Calculated properties

F4 Pb1 Sr1 (11-20) (R-3m), d<sub>slab</sub> = 4.1 Å / DFT-PBEsol / mean nearest-neighbour (NN) spacing: 2.326 Å / height difference between the highest and lowest nuclei in the film: 2.234 Å / shortest interatomic contact: 2.281 Å